oxygen vacancy near the a-Al$_{2}$O$_{3}$/a-InGaZn$_{4}$O$_{7}$ interface, at a depth of 1.9 Å in amorphous Al$_{2}$O$_{3}$ from interface 1 by DFT-HSE06 (remark: one site in one model; shallow levels aren't counted; a lower structure may be missing) → Fermi-level-independent charge state in the band gap of amorphous InGaZn$_{4}$O$_{7}$ 2 e
Hf_Zn near the a-HfO$_{2}$/a-InGaZn$_{4}$O$_{7}$ interface, at a depth of 2.1 Å in amorphous InGaZn$_{4}$O$_{7}$ from interface 1 by DFT-HSE06 (remark: one site in one model; shallow levels aren't counted) → Fermi-level-independent charge state in the band gap of amorphous InGaZn$_{4}$O$_{7}$ 2 e